Computed values

tetragonal Al2TeS4 in I4/m by r2SCAN shifted to the HSE06 gap -> direct optical absorption onset E_onset at 1 μm⁻¹ 2.93 eV, calculated excess of the optical onset over the energy gap 0.35 eV, direct optical absorption onset E_onset at 10 μm⁻¹ 3.11 eV, direct contribution to the absorption coefficient at 589 nm 0.00 per μm, photovoltaic efficiency limit of a 0.5 μm film from direct optical transitions 4.6 %